compound & symmetry & system & functional & result \\
\hline
ZnTlScO4 & R3m & - & GGA-PBE & lowest Γ-point phonon frequency excluding acoustic modes (imaginary reported as negative) 67.13 1/cm \\
Ca1 Ge1 H2 O4 & I-42d, no. 122 & - & GGA-PBEsol & directionally averaged hole effective mass (harmonic mean) 2.567 mₑ \\
L12 Pt3Sn & Pm-3m, no. 221 & - & LAK & mean density of states in a window of roughly ±0.2 eV centred on EF 0.272 states/eV per atom; average vF 3.097 10⁵ m/s \\
VSe2 (vanadium selenide) & P-3m1, no. 164 & +1.5% biaxial strain parallel to (0001) & PBE+D3(BJ) & mean density of states in a window of roughly ±0.4 eV centred on EF 0.648 states/eV per atom; largest on-site spin moment 0.538 μ_B; strain energy per atom 3.153 meV atom⁻¹; average in-plane stress (tensile positive) 1.853 GPa \\
Co-Ir compound Co2Ir & I4/mmm, no. 139 & keeping the Co2Cu lattice & GGA-PBE & ρ0λ averaged over transport directions 4.536 10⁻¹⁶ Ω m²; ρλ figure of merit for basal-plane transport 4.302 10⁻¹⁶ Ω m²; c-axis resistivity–mean free path product 5.090 10⁻¹⁶ Ω m² \\
C1 N2 Nb1 Ti2 & P3m1, no. 156 & - & MACE-MPA-0 (machine-learned potential) & lowest Γ-point phonon frequency excluding acoustic modes (imaginary reported as negative) 120.9 1/cm \\
InGaTe2 & I4/mcm & +0.8% uniaxial strain along [001] & GGA-PBE & strain energy per atom 0.273 meV atom⁻¹; axial stress under uniaxial loading (tensile positive) 0.414 GPa \\
Sc2In2AlN5 & R3m & +2.4% biaxial strain in the (0001) plane, other dimensions held & GGA-PBEsol & theoretical Eg 1.00 eV \\
Al1 As2 Ga2 Sb1 & Cm, no. 8 & - & HSE06@PBE & theoretical minimum vertical band gap 0.698 eV \\
RbOs2O6 beta-pyrochlore & - & +1% biaxial strain parallel to (001) & GGA-PBEsol & mean density of states in a window of roughly ±0.4 eV centred on EF 0.602 states/eV per atom; strain energy per atom 2.110 meV atom⁻¹; average in-plane stress (tensile positive) 2.458 GPa \\
α-Ga & - & -1.2% biaxial strain parallel to (001) & LDA & mean density of states in a window of roughly ±0.2 eV centred on EF 0.207 states/eV per atom \\
CaMgFeH6 (calcium magnesium iron hydride) & F-43m, no. 216 & -0.75% biaxial strain parallel to (110) & GGA-PBEsol & theoretical density 2.883 g/cm3; ⟨dNN⟩ 1.745 angstrom; shortest Ca nearest-neighbour distance 2.335 angstrom; maximum distance from Ca to its first-shell neighbors 2.362 angstrom; relative change in the (110) interplanar spacing 0.437 % \\